Simulation summary

## rhombohedral BiAlO$_{3}$
mTASK results
calculated min. direct gap: 4.403 eV

## Hf2Mo (I4/mmm), on the lattice of Ti2Mo
DFT-r2SCAN results
average distance from each atom to its closest neighbor: 2.709 angstrom
average nearest-neighbor distance at the 14-coordinate Hf site: 2.971 angstrom

## YNi$_{4}$Ga (Cmmm), at the lattice parameters of YNi$_{4}$Si
HISS results
calculated E$_{g}$: 0.0 eV

## Ca8SnGeP2 (I4/mmm), at 2 GPa
DFT-HSE06 results
remark: without LO-TO splitting
highest Γ-point phonon frequency: 235 1/cm